Computed values

With r²SCAN, we obtain for Ni at the hcp Ru (21-31) twin grain boundary (Ru substitutional site, 0.9 Å off the boundary plane, 1 solute/0.93 nm²) (remark: this method missed its lab check) an energy change on moving the solute from a substitutional site in bulk Ru to the segregation site of -0.58 eV.
With r²SCAN, we obtain for Si at the coincidence interface of Ru(0001) with TiN(001) (substituting on the most compressed Ru site, one solute atom per 1.01 nm², matched at 16:11 surface cells, rotated by 4.3°, TiN strained by 3.1% and -0.2%) (remark: not checked against measurements; an idealized interface, with no sites tried inside the TiN) an energy change on moving the solute from a substitutional site in bulk Ru to the segregation site of -0.59 eV.